Relaxed structures from a DFT study of Zn at the Σ9 (114)[1-10] symmetric tilt grain boundary in fcc Ir

They can include metastable forms and reference structures, such as a clean host or a free molecule. Learned potentials proposed many of the starting structures, and made any amorphous part.

A slab (Ir199Zn), relaxed in r2SCAN with the first 36 atoms held:
200
Lattice="10.8752 0 0 5.4376 11.5349 0 0 0 35.73" pbc="T T F"
Ir 2.04 4.224 15.573
Ir 4.759 4.224 15.573
Ir 7.477 4.224 15.573
Ir 10.196 4.224 15.573
Ir 6.118 8.422 16.151
Ir 8.837 8.422 16.151
Ir 11.555 8.422 16.151
Ir 14.274 8.422 16.151
Ir 2.04 1.862 16.715
Ir 4.759 1.862 16.715
Ir 7.477 1.862 16.715
Ir 10.196 1.862 16.715
Ir 4.759 6.303 17.214
Ir 7.477 6.303 17.214
Ir 10.196 6.303 17.214
Ir 12.915 6.303 17.214
Ir 4.759 9.906 17.844
Ir 7.477 9.906 17.844
Ir 10.196 9.906 17.844
Ir 12.915 9.906 17.844
Ir 3.399 4.138 17.882
Ir 6.118 4.138 17.882
Ir 8.837 4.138 17.882
Ir 11.555 4.138 17.882
Ir 0.68 0.536 18.513
Ir 3.399 0.536 18.513
Ir 6.118 0.536 18.513
Ir 8.837 0.536 18.513
Ir 6.118 7.629 19.012
Ir 8.837 7.629 19.012
Ir 11.555 7.629 19.012
Ir 14.274 7.629 19.012
Ir 2.04 2.655 19.575
Ir 4.759 2.655 19.575
Ir 7.477 2.655 19.575
Ir 10.196 2.655 19.575
Zn 11.557 1.955 6.388
Ir 3.469 1.83 6.492
Ir 8.77 1.83 6.492
Ir 6.119 1.854 6.509
Ir 7.479 11.02 7.029
Ir 10.187 11.038 7.017
Ir 12.929 11.038 7.017
Ir 15.637 11.021 7.03
Ir 2.048 4.043 7.626
Ir 4.743 4.007 7.609
Ir 7.495 4.008 7.61
Ir 10.191 4.044 7.626
Ir 6.119 8.848 8.002
Ir 11.557 8.844 8.008
Ir 8.832 8.885 7.989
Ir 14.282 8.886 7.99
Ir 2.017 1.544 8.643
Ir 10.219 1.545 8.642
Ir 4.742 1.546 8.668
Ir 7.495 1.546 8.668
Ir 3.403 6.061 8.781
Ir 6.12 6.061 8.78
Ir 8.836 6.061 8.782
Ir 11.558 6.07 8.767
Ir 7.474 10.556 9.531
Ir 10.198 10.555 9.52
Ir 12.916 10.556 9.52
Ir 15.64 10.556 9.531
Ir 11.557 3.502 9.838
Ir 3.393 3.496 9.858
Ir 6.118 3.506 9.854
Ir 8.844 3.496 9.858
Ir 7.476 7.95 10.165
Ir 4.76 7.95 10.165
Ir 10.195 7.962 10.166
Ir 12.917 7.962 10.167
Ir 0.681 0.913 10.866
Ir 3.403 0.901 10.878
Ir 6.119 0.901 10.868
Ir 8.835 0.901 10.879
Ir 4.758 5.458 11.093
Ir 7.478 5.458 11.092
Ir 10.198 5.464 11.095
Ir 12.913 5.464 11.095
Ir 6.118 9.922 11.729
Ir 8.835 9.912 11.725
Ir 11.556 9.914 11.725
Ir 14.277 9.911 11.724
Ir 2.041 2.855 12.11
Ir 4.76 2.858 12.107
Ir 7.477 2.858 12.107
Ir 10.196 2.856 12.109
Ir 6.119 7.394 12.467
Ir 8.839 7.389 12.469
Ir 11.556 7.39 12.473
Ir 14.274 7.389 12.469
Ir 2.037 0.291 13.167
Ir 4.75 0.292 13.152
Ir 7.487 0.292 13.152
Ir 10.201 0.291 13.167
Ir 3.399 4.801 13.338
Ir 6.118 4.8 13.339
Ir 8.837 4.801 13.338
Ir 11.556 4.798 13.34
Ir 4.758 9.323 14.006
Ir 7.479 9.323 14.006
Ir 10.197 9.326 14.006
Ir 12.915 9.327 14.007
Ir 3.399 2.228 14.402
Ir 6.118 2.225 14.398
Ir 8.838 2.228 14.402
Ir 11.556 2.227 14.404
Ir 4.759 6.698 14.642
Ir 7.477 6.698 14.642
Ir 10.196 6.7 14.642
Ir 12.915 6.7 14.642
Ir 11.555 11.223 15.543
Ir 6.117 11.21 15.572
Ir 8.838 11.203 15.576
Ir 14.271 11.203 15.575
Ir 4.758 5.44 20.16
Ir 7.477 5.439 20.16
Ir 10.195 5.439 20.161
Ir 12.914 5.439 20.161
Ir 6.117 9.986 20.154
Ir 8.836 9.987 20.154
Ir 11.555 9.986 20.154
Ir 14.274 9.987 20.154
Ir 0.68 0.93 21.085
Ir 3.399 0.93 21.085
Ir 6.118 0.93 21.085
Ir 8.837 0.93 21.085
Ir 4.759 7.993 21.326
Ir 7.478 7.993 21.326
Ir 10.197 7.993 21.327
Ir 12.915 7.992 21.326
Ir 3.4 3.554 21.722
Ir 6.118 3.555 21.722
Ir 8.837 3.554 21.722
Ir 11.556 3.554 21.722
Ir 7.478 10.566 22.386
Ir 10.196 10.567 22.387
Ir 12.915 10.567 22.387
Ir 15.633 10.566 22.386
Ir 3.4 6.055 22.56
Ir 6.119 6.055 22.56
Ir 8.837 6.055 22.56
Ir 11.556 6.055 22.56
Ir 2.04 1.621 23.258
Ir 4.759 1.621 23.258
Ir 7.478 1.621 23.258
Ir 10.197 1.621 23.258
Ir 6.118 8.621 23.618
Ir 8.837 8.621 23.618
Ir 11.556 8.621 23.618
Ir 14.275 8.621 23.618
Ir 2.04 4.145 24.004
Ir 4.759 4.145 24.004
Ir 7.478 4.145 24.004
Ir 10.197 4.145 24.004
Ir 6.118 11.227 24.632
Ir 8.837 11.227 24.632
Ir 11.556 11.227 24.632
Ir 14.275 11.227 24.632
Ir 4.76 6.668 24.853
Ir 7.478 6.668 24.853
Ir 10.197 6.668 24.853
Ir 12.916 6.668 24.853
Ir 3.399 2.189 25.564
Ir 6.118 2.189 25.564
Ir 8.837 2.189 25.564
Ir 11.556 2.189 25.564
Ir 4.759 9.273 25.868
Ir 7.478 9.273 25.868
Ir 10.197 9.273 25.868
Ir 12.916 9.273 25.868
Ir 3.401 4.786 26.21
Ir 6.119 4.786 26.21
Ir 8.838 4.786 26.21
Ir 11.557 4.786 26.21
Ir 2.042 0.29 26.947
Ir 4.761 0.29 26.947
Ir 7.479 0.29 26.947
Ir 10.198 0.29 26.947
Ir 6.119 7.313 27.065
Ir 8.837 7.313 27.065
Ir 11.556 7.313 27.065
Ir 14.275 7.313 27.065
Ir 2.041 3.092 27.73
Ir 4.76 3.092 27.73
Ir 7.479 3.092 27.73
Ir 10.197 3.092 27.73
Ir 6.119 9.776 28.119
Ir 8.838 9.776 28.119
Ir 11.557 9.776 28.119
Ir 14.276 9.776 28.119
Ir 3.401 5.277 28.712
Ir 6.12 5.277 28.712
Ir 8.839 5.277 28.712
Ir 11.558 5.277 28.712
Ir 4.76 7.607 29.228
Ir 7.479 7.607 29.228
Ir 10.197 7.608 29.228
Ir 12.916 7.607 29.228

A slab (Ir199Zn), relaxed in r2SCAN with the first 36 atoms held:
200
Lattice="10.8752 0 0 5.4376 11.5349 0 0 0 35.73" pbc="T T F"
Ir 2.04 4.224 15.573
Ir 4.759 4.224 15.573
Ir 7.477 4.224 15.573
Ir 10.196 4.224 15.573
Ir 6.118 8.422 16.151
Ir 8.837 8.422 16.151
Ir 11.555 8.422 16.151
Ir 14.274 8.422 16.151
Ir 2.04 1.862 16.715
Ir 4.759 1.862 16.715
Ir 7.477 1.862 16.715
Ir 10.196 1.862 16.715
Ir 4.759 6.303 17.214
Ir 7.477 6.303 17.214
Ir 10.196 6.303 17.214
Ir 12.915 6.303 17.214
Ir 4.759 9.906 17.844
Ir 7.477 9.906 17.844
Ir 10.196 9.906 17.844
Ir 12.915 9.906 17.844
Ir 3.399 4.138 17.882
Ir 6.118 4.138 17.882
Ir 8.837 4.138 17.882
Ir 11.555 4.138 17.882
Ir 0.68 0.536 18.513
Ir 3.399 0.536 18.513
Ir 6.118 0.536 18.513
Ir 8.837 0.536 18.513
Ir 6.118 7.629 19.012
Ir 8.837 7.629 19.012
Ir 11.555 7.629 19.012
Ir 14.274 7.629 19.012
Ir 2.04 2.655 19.575
Ir 4.759 2.655 19.575
Ir 7.477 2.655 19.575
Ir 10.196 2.655 19.575
Ir 3.4 1.841 6.499
Ir 6.119 1.842 6.499
Ir 8.838 1.842 6.499
Ir 11.557 1.842 6.499
Ir 7.48 11.047 7.015
Ir 10.199 11.047 7.015
Ir 12.917 11.047 7.015
Ir 15.636 11.047 7.015
Ir 2.041 4.01 7.607
Ir 4.76 4.01 7.607
Ir 7.479 4.01 7.607
Ir 10.197 4.01 7.607
Ir 6.119 8.862 7.997
Ir 8.838 8.862 7.997
Ir 11.557 8.862 7.997
Ir 14.275 8.862 7.997
Ir 2.04 1.547 8.662
Ir 4.759 1.547 8.662
Ir 7.478 1.547 8.662
Ir 10.197 1.547 8.662
Ir 3.401 6.059 8.78
Ir 6.12 6.059 8.78
Ir 8.839 6.059 8.78
Ir 11.557 6.059 8.78
Ir 7.479 10.555 9.517
Ir 10.197 10.555 9.517
Ir 12.916 10.555 9.517
Ir 15.635 10.555 9.517
Ir 3.4 3.507 9.859
Ir 6.118 3.507 9.859
Ir 8.837 3.507 9.859
Ir 11.556 3.507 9.858
Ir 4.758 7.958 10.162
Ir 7.477 7.958 10.162
Ir 10.196 7.958 10.162
Ir 12.915 7.958 10.163
Ir 0.681 0.902 10.874
Ir 3.4 0.902 10.874
Ir 6.119 0.902 10.874
Ir 8.838 0.902 10.874
Ir 4.758 5.462 11.094
Ir 7.477 5.462 11.094
Ir 10.196 5.462 11.094
Ir 12.915 5.462 11.094
Ir 6.118 9.915 11.723
Ir 8.837 9.915 11.723
Ir 11.556 9.915 11.723
Ir 14.275 9.915 11.723
Ir 2.04 2.855 12.109
Ir 4.759 2.855 12.109
Ir 7.478 2.855 12.109
Ir 10.197 2.855 12.109
Ir 6.119 7.39 12.468
Ir 8.837 7.39 12.468
Ir 11.556 7.39 12.468
Ir 14.275 7.39 12.468
Ir 2.04 0.29 13.168
Ir 4.759 0.289 13.168
Ir 7.478 0.289 13.168
Ir 10.197 0.29 13.168
Ir 3.399 4.801 13.339
Ir 6.118 4.8 13.339
Ir 8.837 4.801 13.339
Ir 11.555 4.801 13.339
Ir 4.759 9.323 14.005
Ir 7.478 9.323 14.005
Ir 10.197 9.323 14.005
Ir 12.915 9.323 14.005
Ir 3.399 2.228 14.401
Ir 6.118 2.228 14.401
Ir 8.837 2.228 14.401
Ir 11.556 2.228 14.401
Ir 4.759 6.699 14.641
Ir 7.478 6.699 14.641
Ir 10.196 6.699 14.641
Ir 12.915 6.699 14.641
Ir 6.117 11.208 15.566
Ir 8.836 11.207 15.567
Ir 11.555 11.209 15.565
Ir 14.274 11.206 15.567
Ir 4.757 5.435 20.16
Ir 7.477 5.434 20.162
Ir 10.196 5.44 20.155
Ir 12.914 5.44 20.156
Ir 6.117 9.985 20.153
Ir 8.835 9.987 20.153
Ir 11.555 9.986 20.152
Ir 14.275 9.987 20.153
Ir 0.68 0.927 21.086
Ir 3.397 0.929 21.084
Ir 6.118 0.928 21.082
Ir 8.84 0.929 21.084
Ir 4.76 7.992 21.325
Ir 7.477 7.992 21.325
Ir 10.195 7.993 21.326
Ir 12.916 7.993 21.326
Ir 3.395 3.548 21.737
Ir 6.119 3.548 21.725
Ir 8.842 3.548 21.736
Ir 11.556 3.556 21.718
Ir 7.477 10.565 22.386
Ir 10.197 10.566 22.383
Ir 12.914 10.566 22.383
Ir 15.634 10.565 22.386
Ir 3.401 6.055 22.554
Ir 6.119 6.053 22.56
Ir 8.836 6.055 22.554
Ir 11.556 6.056 22.556
Ir 2.041 1.616 23.257
Ir 4.756 1.619 23.257
Ir 7.482 1.619 23.257
Ir 10.196 1.616 23.258
Ir 6.119 8.622 23.617
Ir 8.837 8.62 23.616
Ir 11.556 8.62 23.619
Ir 14.276 8.62 23.617
Ir 2.042 4.139 23.994
Ir 4.762 4.147 24.005
Ir 7.474 4.148 24.005
Ir 10.194 4.139 23.994
Ir 6.118 11.225 24.634
Ir 8.838 11.217 24.632
Ir 11.556 11.23 24.631
Ir 14.274 11.217 24.632
Ir 4.758 6.669 24.852
Ir 7.48 6.67 24.852
Ir 10.205 6.664 24.852
Ir 12.908 6.664 24.852
Ir 3.396 2.184 25.561
Ir 6.118 2.191 25.562
Ir 8.841 2.184 25.561
Ir 11.556 2.199 25.585
Ir 4.758 9.263 25.867
Ir 7.479 9.264 25.868
Ir 10.197 9.287 25.865
Ir 12.916 9.288 25.865
Ir 3.396 4.788 26.217
Ir 6.119 4.788 26.207
Ir 8.843 4.788 26.217
Ir 11.557 4.804 26.215
Ir 2.04 0.279 26.943
Ir 4.759 0.3 26.939
Ir 7.481 0.3 26.939
Ir 10.2 0.278 26.943
Ir 6.118 7.311 27.065
Ir 8.842 7.296 27.062
Ir 11.557 7.296 27.056
Ir 14.27 7.295 27.063
Ir 2.05 3.098 27.704
Ir 4.754 3.086 27.725
Ir 7.484 3.087 27.724
Ir 10.189 3.097 27.704
Ir 6.12 9.783 28.113
Ir 8.839 9.756 28.128
Ir 11.557 9.757 28.115
Ir 14.276 9.756 28.128
Ir 3.479 5.282 28.713
Ir 6.12 5.271 28.73
Ir 8.762 5.283 28.714
Zn 11.558 5.203 28.93
Ir 4.754 7.619 29.228
Ir 7.485 7.619 29.228
Ir 10.201 7.635 29.205
Ir 12.912 7.636 29.205
